DFT results

| compound | space group | case | method | remark | result |
|---|---|---|---|---|---|
| 4H-SiC | P6₃mc | oxygen–oxygen complex (O_C–Oᵢ), 4H polytype, charge +2, on the C site with 4 Si at 1.88 to 1.90 Å, atom: O with 1 C at 1.46 Å and 1 Si at 1.60 Å, part of the defect | HSE06 ΔSCF on r2SCAN geometries | such values missed their lab check | core-level O 1s binding-energy shift (relative to O on C's site at charge +2) -0.83 eV |
| a-InGaZnO₄ | - | H atom (neighbours In at 1.91 Å (which has 4 O), In at 1.95 Å (5 O); nearest O at 2.53 and 2.54 Å) at an O vacancy holding one H (charge +1; as H on metal; the missing O was bonded to 3 In and 1 Ga; nearest metals In at 1.9 Å, In at 2.1 Å, Ga at 2.4 Å, In at 2.4 Å and Ga at 3.3 Å) | LAK on r2SCAN geometries | such values missed their lab check, which had only other elements; a learned potential made the glass; includes a lasting rearrangement of the glass | quadrupole coupling C_Q of ²H 0.059 MHz; field-gradient asymmetry η 0.22 |
| unmodified molybdenum (110) | - | ordered monolayer of the phosphonic acid C12H27O3P (R-PO(OH)2 → RPO3H* + ½ H2, R = dodecyl), Γ = 3.58 molecules nm⁻², 1/cell | rev-vdW-DF2 | this kind of calculation missed its lab check | monolayer thickness (from the uncoated surface's top atom to the molecules', not counting H) 12.3 Å |
| bare CoSi2(111), ending in a Si-Co-Si trilayer | - | surface Si atom (bonded to 3 Co and 2 Si, and to N of the adsorbate; level with the adsorbate-free surface's top heavy atom; one of 2 alike) beside intact adsorbed SiH(NMe2)3, coverage 0.91 per nm² | RPBE ΔSCF on r2SCAN+rVV10 geometries | its lab check passed, but had no case like this; at best metastable, as a reacted form is lower | core-level Si 2p3/2 binding energy (from the Fermi level, calibrated to one measured line) 99.48 eV; core-level Si 2p3/2 binding-energy shift (relative to the substrate's own line) -0.01 eV |
| amorphous gallium-zinc oxide (1:1 Ga:Zn) | - | Ga atom (bonded to 4 O; 3.31 Å from the defect) at an O vacancy (charge +2; the missing O was bonded to 1 Ga and 3 Zn; nearest metals Zn at 2.0 Å, Zn at 2.3 Å, Zn at 2.5 Å, Ga at 3.2 Å and Ga at 3.2 Å) | r2SCAN | not checked against measurements; a learned potential made the glass; includes a lasting rearrangement of the glass; without the cell's charged background, about 0.2 eV higher per unit of positive charge; with the core hole its sign may differ | initial-state Ga 1s binding-energy shift (relative to its element's mean in the defect-free film) -0.08 eV; initial-state Ga 1s binding-energy shift (relative to the same atom without the defect) 0.23 eV |
| interfacial Ge dangling bond (Si₂Ge back-bonds) at SiO₂ on unstrained Si₀.₅Ge₀.₅(001) | - | 0.5 Å into the Si0.5Ge0.5 from interface 2, total charge 0, reaction: Ge• + H2 → Ge-H + H | r2SCAN | one path at one site in one model; the released atom ends up bonded, not free; the reactants have a lower arrangement; the same calculation in HSE06 missed its lab check | energy of the initial state relative to the neutral dangling bond alone and H2 in the gas 0.71 eV |
| gas-phase dissociative ionization e⁻ + LaCl2(SMe) → LaCl(SMe)⁺ + Cl + 2 e⁻ | - | - | CCSD(T)//ωB97X-D3(BJ) | not checked against measurements | thermochemical threshold energy at 0 K 10.86 eV |
| CH₂OH adsorbed at the Ni-terminated (100) face of δ-Ni₂Si, with axes b < a < c | - | - | rev-vdW-DF2 | this method missed its lab check | formation energy (against CH4(g), H2O(g) and H2(g)) 1.06 eV |
| methylated amorphous SiO₂ with 2.8 Si-CH₃/nm² and 1.4 OH/nm² (model of SiOCH) | - | H2 adsorbed on a full inhibitor layer of methanesulfonic acid (bound by MeSO3H + OH* → CH3SO3* + H2O; 0.7 per nm²), 10 Pa gas pressure, 1.45 nm² cell | transition-state theory on r2SCAN+rVV10 | this method missed its lab check on layers' densities and losses; one patch of a glass that a learned potential made; the slab may have a lower form | log10 of the equilibrium fractional coverage by the intact molecule, ignoring reactions (250 °C) -6.9 |
| GaAs | F4̄3m | Na in an interstitial site at the intrinsic (111) stacking fault, q = +1 | r2SCAN (VASP) | not checked against measurements; uncertain by about 0.005 eV from the potential step across the fault | segregation energy (on the lowest site in the fault, negative if bound, from the side of the polar fault on which the guest's energy is lower) -0.443 eV |
| free-standing (011) slab of monoclinic (P21/c) HfO₂ with 8 cation layers | - | HF uptake: 3 per 37 Å² per face | r2SCAN+rVV10 | not checked against measurements; sensitive to the arrangement of H | magnitude of the difference between its faces' vacuum levels 0.00 eV; change in ionisation energy from the bare film (from the bulk band edge, mean of both faces) 1.47 eV |
| isolated system of one neutral carbon atom and one neutral bromine atom | - | lowest-energy state found, μ > 0 for Br(δ+) polarity | scalar-relativistic r2SCAN | - | dipole moment (0.9 Å apart) 2.20 D; dipole moment (1 Å apart) 2.66 D; dipole moment (1.1 Å apart) 2.99 D; dipole moment (1.2 Å apart) 3.19 D; dipole moment (1.3 Å apart) 3.23 D; dipole moment (1.4 Å apart) 3.11 D |
| the gas-phase dissociative electron attachment e⁻ + SiH2(nBu) → SiH2⁻ + nBu | - | - | r2SCAN-D4//ωB97X-D3(BJ) | not checked against measurements | thermochemical threshold energy at 0 K 1.36 eV |
| gas-phase dissociative electron attachment e⁻ + SiEtCl2 → SiCl2⁻ + C2H5 | - | - | ωB97M-V//ωB97X-D3(BJ) | not checked against measurements | thermochemical threshold energy at 0 K 0.68 eV |
| reaction HC₃N(g) → NCCC(g) + H(g) | - | parent molecule: cyanoacetylene | PBE0-D3(BJ)//ωB97X-D3(BJ) | not checked against measurements | bond dissociation energy at 0 K 5.73 eV |
| an isolated pair of neutral C and Hg atoms | - | lowest electronic state found, relative to the separate atoms | scalar-relativistic LDA | not checked against measurements | interaction energy (1.1 Å apart) 32.00 eV; interaction energy (1.2 Å apart) 19.15 eV; interaction energy (1.3 Å apart) 11.02 eV; interaction energy (1.4 Å apart) 5.887 eV; interaction energy (1.5 Å apart) 2.676 eV; interaction energy (1.6 Å apart) 0.709 eV |